Y8GaAs3Se4 (R-3m) by r²SCAN (remark: metallic, and in good metals electrons carry most of the heat) -> Pugh's ratio B/G 1.50, longitudinal acoustic velocity 5.07 km s⁻¹, transverse speed of sound 3.01 km s⁻¹, average sound speed v_avg 3.34 km s⁻¹, characteristic Debye temperature Θ 341 K, amorphous limit of the lattice thermal conductivity 0.73 W/(m K)
Ca8ZnGa2 (C2/m) by r²SCAN -> Bader partial charge averaged over Ca sites 1.17 e, Bader partial charge averaged over Zn sites -3.20 e, Bader partial charge averaged over Ga sites -3.07 e
Sr2Mo2N5 (Pmm2, No. 25) by r²SCAN -> electronic DOS at the Fermi energy 0.28 per eV per atom
Ba2Pd4Ga3Ge (P-4m2, No. 115) by r²SCAN -> n(Ga 4p) per atom summed over filled states 2.2, occupied Ga 4p band center relative to the Fermi level -2.55 eV, n(Ge 4s) per atom summed over filled states 1.6, occupied Ge 4s band center relative to the Fermi level -8.24 eV, n(Ge 4p) per atom summed over filled states 2.9, occupied Ge 4p band center relative to the Fermi level -2.66 eV